1. B2CS (space group No. 122), (110)-oriented surface, t_film = 5.8 Å: DFT-LDA ionization potential (IP) 5.5 eV
2. Ag3Cu4 (space group R3), neutral Cu vacancy (site 1 of 2), 28-atom cell, Ag-rich: r2SCAN meta-GGA E_form 1.0 eV
3. US2O9 (space group No. 2), N_O (site 1 of 9), substituted fraction x = 1/18: r2SCAN meta-GGA computed energy gap between occupied and unoccupied states 1.474 eV
4. CuAsSe2 (space group No. 62): HSE12s+SOC computed E_g^dir 1.005 eV